DFT results

We ran ωB97M-V//ωB97X-D3(BJ) on gaseous CF3OCF3 (name: bis(trifluoromethyl) ether) and found that its O 2p share of the orbital emptied by vertical ionization is 69 %, its F 2p share of the orbital emptied by vertical ionization is 30 % and its root-mean-square radius of the orbital emptied by vertical ionization is 1.4 Å.
When adsorbed atomic H on the (110) surface of Mo (Im-3m, #229) (unreconstructed, with the step along [1-11], on the vicinal (5 4 -1) surface with terraces 11.5 Å wide, one H per 8.1 Å of step, with H at the step, bonded to 2 Mo of the terrace and 1 Mo of the step's edge) is calculated with PBEsol, the height above the unrelaxed step edge is 1.05 Å, the offset from the unrelaxed step edge towards the lower terrace is -1.75 Å and the shortest H-Mo distance is 1.92 Å.
When the reaction HBpin → B(pin)* + H* (HBpin = pinacolborane) on amorphous Al$_{2}$O$_{3}$ surface with an OH density of 7.2 nm⁻² (1.11 nm² cell) is calculated with rev-vdW-DF2//r²SCAN+rVV10 (remark: not checked against measurements; one patch of a glass that a learned potential made; the product is barely a minimum; the slab has a lower form), the reaction energy (from the separated reactants to the adsorbed products) is -0.36 eV.
When tetragonal ZrO$_{2}$ in P42/nmc with Si on 6.25% of cation sites, dopants filling adjacent cation planes in sequence, normal to b of the polar phase (stress-free, Zr30Si2O64 cell) is calculated with PBEsol (remark: the same calculation in r2SCAN+rVV10 missed its lab check), the mean static permittivity (at fixed strain) is 37.0, the lowest principal static permittivity (at fixed strain) is 24.7, the middle principal static permittivity (at fixed strain) is 39.1 and the highest principal static permittivity (at fixed strain) is 47.4.
We ran DD-r²SCAN on Pd on Hf's site in monoclinic HfO2 (P21/c) (net spin 0 μB at charge 0 and 1 μB at charge -1) (remark: such values missed their lab check) and found that its vertical emission energy if radiative (electron capture at charge 0) is 2.66 eV and its vertical photoionization energy (electron release from charge -1) is 5.18 eV.
We ran HSE06 on Cu on Zn's site in wurtzite ZnO (P63mc) (charge +1, spin 1, about C1 symmetry, nucleus: Cu with 4 O at 1.88 to 1.91 Å, part of the defect and with the most spin) (remark: transition-metal guests' couplings missed their lab check; much of the isotropic part may be the PAW potential's error; the orbital term is left out, and may be large) and found that its isotropic ⁶³Cu hyperfine coupling a is -285 MHz.
When the aqueous-phase reaction GeCl(OH)$_{3}$ + H$_{2}$O → GeCl(OH)$_{4}$⁻ + H⁺ is calculated with DLPNO-CCSD(T)/CBS//B3LYP-D4 plus ωB97M-V/SMD solvation with no outer waters and a literature proton hydration energy (remark: the same calculation in ωB97M-V/SMD missed its lab check; the method's mean absolute error on like measurements is 4.4 log units), the pKa at 25 °C is 6.5.
We ran r²SCAN on r²SCAN+rVV10 geometries on a Zr atom (bonded to 4 Cl, and to N of the surface) of intact adsorbed ZrCl4 on bare TiN(100) (coverage 0.86 per nm²) and found that its Bader charge of Zr (ground state) is 2.08 e, its Bader charge of Zr (with the core hole, counting its charge) is 1.73 e and its adsorbate's gain of Bader electrons with the core hole (which overstates the charge transfer) is 1.24.
We ran a collision-limit estimate on CCSD(T)//PBE0-D3(BJ) on the gas-phase reaction HfI(NMe2)3 → HfI(NMe2)2 + NMe2 (remark: not checked against measurements) and found that its log10 of an upper bound on the high-pressure rate constant in s⁻¹ (200 °C) is -25.3, its log10 of an upper bound on the high-pressure rate constant in s⁻¹ (300 °C) is -17.3 and its log10 of an upper bound on the high-pressure rate constant in s⁻¹ (400 °C) is -11.7.
When OH⁻-induced splitting of Si(NH$_{2}$)$_{3}$-N(CH$_{3}$)$_{2}$ (SiCN model cluster) at its Si–N bond under aqueous conditions (3 further explicit waters, etchant at 1 mol/L, associative path) is calculated with r²SCAN-D4/SMD//B3LYP-D4 (remark: this method missed its lab check), the Gibbs energy of the reactant complex relative to the separated reactants (25 °C) is 28.1 kJ/mol, the Gibbs energy of the first transition state relative to the separated reactants (Si-O forms and H transfer, 25 °C) is 58.9 kJ/mol, the Gibbs energy of the first intermediate relative to the separated reactants (adduct, 25 °C) is 40.7 kJ/mol, the Gibbs energy of the second intermediate relative to the separated reactants (adduct, 25 °C) is 10.8 kJ/mol, the Gibbs energy of the third transition state relative to the separated reactants (Si-N breaks, 25 °C) is 15.3 kJ/mol and the Gibbs energy of the product complex relative to the separated reactants (25 °C) is -50.6 kJ/mol.
When an added Y atom in a-Al$_{2}$O$_{3}$ (charge +3, mean over cells) is calculated with DD-PBE0 on r²SCAN geometries (remark: not checked against measurements; a learned potential made the glass; a lower path may be missing), the barrier to migrate 10 Å from its lowest site is 4.94 eV.
We ran PBE0-D3(BJ)//ωB97X-D3(BJ) on the gas-phase dissociative ionization e⁻ + BF3(thf) → BF3⁺ + THF + 2 e⁻ (thf: tetrahydrofuran) (remark: not checked against measurements) and found that its thermochemical threshold energy at 0 K is 15.73 eV.